Simulation summary

formula; symmetry; system; method; E_rel (reference: Pmmm ordering, 67% unlike pairs) [meV/atom]
Fe2Ni5Pd5; Pmm2; Pmm2 order with 38% unlike pairs; PET-OMat-S (machine-learned potential); 8.548